a 3-layer stack of α-In2Se3-type In2S3 (fourfold side down) in AbBcA BaAcB AbBcA stacking, sites lettered from the bottom, anions in capitals | r²SCAN+rVV10 (remark: not checked against measurements) | magnitude of the electrostatic potential step across a lone α-In2Se3-type In2S3 layer on this lattice 1.64 V